First-principles data

PET-OMat-S (machine-learned potential) predicts that substitutional Mg on the Ca site (Mg_Ca) (12-fold site) in Zn2Au2Ca3Sb4 [P-3m1] (sublattice concentration 1/9) has a substitution energy of 1.99 eV. r2SCAN meta-GGA gives substitutional Cs on the Fr site (Cs_Fr) in Cu3Na2FrP2 [R-3m] (sublattice concentration 1/4) a substitution energy of -0.16 eV. r2SCAN+SOC gives Pb substituting for In in La7In [Fm-3m] (1 in 4) a substitution energy of -0.33 eV. DFT (PBEsol) predicts that Sc substituting for Mo in beta-MoB2 [R-3m] (1 in 8) has a substitution energy of -0.55 eV. DFT-LDA gives substitutional Ni on the Al site (Ni_Al) (site 3 of 4) in Al8Y3Ca [R3m] (sublattice concentration 1/32) (remark: doubtful: it includes the strain energy of another functional's geometry) a substitution energy of 0.17 eV. r2SCAN+rVV10 gives Rh substituting for Co (site 1 of 3) in UCo3 [C2/m] (1 in 27) a substitution energy of -0.31 eV. r2SCAN meta-GGA gives substitutional Zr on the Hf site (Zr_Hf) in TaHf2VC4 [R-3m] (sublattice concentration 1/8) a substitution energy of 0.17 eV. r2SCAN meta-GGA gives substitutional Al on the Sc site (Al_Sc) in ZrAgScSe4 [Imma] (sublattice concentration 1/4) a substitution energy of 2.86 eV.